Computed values

DFT-r2SCAN predicts that a (11-20) slab of CaLaNi4Ge2 (space group P-6m2) (8.1 Å thick layer) has a mean distance to the nearest neighbour of 2.461 Å, a distance between the film's outermost nuclei of 6.796 Å and a shortest distance between two atoms of 2.333 Å.

DFT-PBEsol gives a (11-20) slab of lanthanum orthoferrite (LaFeO3) (space group R-3c) (5.4 Å thick layer) a mean distance to the nearest neighbour of 1.967 Å, a distance between the film's outermost nuclei of 4.633 Å and a shortest distance between two atoms of 1.834 Å.

DFT-PBEsol predicts that the (001) surface of YZn2Sn2 (space group Cmcm) (4.3 Å film) has a mean distance to the nearest neighbour of 2.716 Å, a distance between the film's outermost nuclei of 3.005 Å and a shortest distance between two atoms of 2.464 Å.

DFT-HSE06 predicts that the (11-20) surface of RaGaAs (space group P3m1) (13.1 Å film) has a mean distance to the nearest neighbour of 2.865 Å, a distance between the film's outermost nuclei of 11.27 Å and a shortest distance between two atoms of 2.531 Å.

DFT-HSE06 gives a (010) slab of Cu2CdSiSe3Te (space group Cm) (8.2 Å thick layer) a mean distance to the nearest neighbour of 2.367 Å, a distance between the film's outermost nuclei of 8.186 Å and a shortest distance between two atoms of 2.210 Å.

DFT-HSE06 gives a (11-20) slab of Cd3HgS2Te2 (space group P3m1) (6.5 Å thick layer) a mean distance to the nearest neighbour of 2.572 Å, a distance between the film's outermost nuclei of 5.066 Å and a shortest distance between two atoms of 2.461 Å.

DFT-r2SCAN gives a (11-20) slab of AuCoO2 (space group R-3m) (4.3 Å thick layer) a mean distance to the nearest neighbour of 1.893 Å, a distance between the film's outermost nuclei of 2.886 Å and a shortest distance between two atoms of 1.832 Å.

DFT-r2SCAN gives a (101) slab of Ta4IrCo (space group P4/mcc) (9.8 Å thick layer) a mean distance to the nearest neighbour of 2.528 Å, a distance between the film's outermost nuclei of 8.309 Å and a shortest distance between two atoms of 2.400 Å.

DFT-r2SCAN predicts that the (110) surface of CuSnSb (space group F-43m) (11.4 Å film) has a mean distance to the nearest neighbour of 2.698 Å, a distance between the film's outermost nuclei of 9.364 Å and a shortest distance between two atoms of 2.593 Å.

DFT-r2SCAN gives a (010) slab of Pd2Cu2Sn (space group C2/m) (8.0 Å thick layer) a mean distance to the nearest neighbour of 2.597 Å, a distance between the film's outermost nuclei of 6.468 Å and a shortest distance between two atoms of 2.493 Å.

DFT-r2SCAN predicts that a (111) slab of Zr2Ir6B (space group Fm-3m) (13.9 Å thick layer) has a mean distance to the nearest neighbour of 2.243 Å, a distance between the film's outermost nuclei of 11.65 Å and a shortest distance between two atoms of 2.056 Å.

DFT-r2SCAN predicts that a (001) slab of TaCo2B4 (space group Immm) (18.5 Å thick layer) has a mean distance to the nearest neighbour of 1.930 Å, a distance between the film's outermost nuclei of 16.82 Å and a shortest distance between two atoms of 1.783 Å.

DFT-HSE06 predicts that the (010) surface of PbSnSTe (space group P21/m) (4.3 Å film) has a mean distance to the nearest neighbour of 2.726 Å, a distance between the film's outermost nuclei of 2.066 Å and a shortest distance between two atoms of 2.598 Å.

DFT-HSE06 predicts that a (010) slab of Ba2CN2I2 (space group C2/m) (7.1 Å thick layer) has a mean distance to the nearest neighbour of 2.248 Å, a distance between the film's outermost nuclei of 6.229 Å and a shortest distance between two atoms of 1.223 Å.

DFT-r2SCAN predicts that a (100) slab of In3Ga2As2Sb3 (space group I-4m2) (8.7 Å thick layer) has a mean distance to the nearest neighbour of 2.634 Å, a distance between the film's outermost nuclei of 7.604 Å and a shortest distance between two atoms of 2.433 Å.

DFT-PBEsol predicts that a film, in (110) orientation, of HfTiNbSn (thickness ≈ 12 Å, In substituted for the outermost Sn) has a mean distance to the nearest neighbour of 2.797 Å, a height between the outermost atoms of 10.38 Å and a distance from a replaced site to the nearest atom of the rest of the film of 2.964 Å.

DFT-PBEsol gives a film, in (10-10) orientation, of Sr6RhSb2 (around 8 Å in thickness, indices relative to the ordered structure's axes, outermost Sr exchanged for Ba) a mean distance to the nearest neighbour of 3.221 Å, a height between the outermost atoms of 6.809 Å and a distance from a replaced site to the nearest atom of the rest of the film of 3.261 Å.

DFT-r2SCAN gives a (10-10) slab of Ti3Ir2NiGa3 (space group P-62m) (6.1 Å thick layer) a mean distance to the nearest neighbour of 2.529 Å, a distance between the film's outermost nuclei of 4.405 Å and a shortest distance between two atoms of 2.407 Å.

DFT-r2SCAN predicts that a (001) slab of Ba2ScO4 (space group I4/mmm) (19.8 Å thick layer) has a mean distance to the nearest neighbour of 2.263 Å, a distance between the film's outermost nuclei of 17.54 Å and a shortest distance between two atoms of 2.081 Å.

DFT-r2SCAN predicts that a (100) slab of VRh2Ga (space group I4/mmm) (5.9 Å thick layer) has a mean distance to the nearest neighbour of 2.556 Å, a distance between the film's outermost nuclei of 4.388 Å and a shortest distance between two atoms of 2.505 Å.

DFT-HSE06 gives a (10-10) slab of scandium sesquisulfide (Sc2S3) (space group R-3c) (3.7 Å thick layer) a mean distance to the nearest neighbour of 2.459 Å, a distance between the film's outermost nuclei of 2.949 Å and a shortest distance between two atoms of 2.416 Å.

DFT-HSE06 gives a (001) slab of scandium chromite (ScCrO3) (space group Pnma) (5.0 Å thick layer) (remark: not the ground state) a mean distance to the nearest neighbour of 1.932 Å, a distance between the film's outermost nuclei of 3.993 Å and a shortest distance between two atoms of 1.893 Å.

DFT-r2SCAN predicts that a (100) slab of tetragonal TaNi3 (3.6 Å thick layer) has a mean distance to the nearest neighbour of 2.429 Å, a distance between the film's outermost nuclei of 1.676 Å and a shortest distance between two atoms of 2.425 Å.

DFT-HSE06 predicts that a (010) slab of Zn3Se2Te (space group Cc) (6.1 Å thick layer) has a mean distance to the nearest neighbour of 2.448 Å, a distance between the film's outermost nuclei of 4.685 Å and a shortest distance between two atoms of 2.397 Å.